DFT results

Task: estimate the r2SCAN+rVV10 on rescaled r2SCAN geometries result for I diffusing interstitially in iridium(IV) oxide in #136 (remark: not checked against measurements; the small cell strains the interstitial, raising its energy; in at least one functional the barrier is too small to resolve; reaching this path from the most stable site may cost more).
Answer: migration energy Em along [001] excluding zero-point energy 0.11 eV and migration energy Em along [001] including r2SCAN ZPE 0.10 eV

Task: estimate the PBEsol on rescaled r2SCAN geometries result for He diffusing interstitially in dititanium nitride in #136 (remark: not checked against measurements; in at least one functional the barrier is too small to resolve).
Answer: migration energy Em along [001] excluding zero-point energy 0.04 eV and migration energy Em along [001] including r2SCAN ZPE 0.03 eV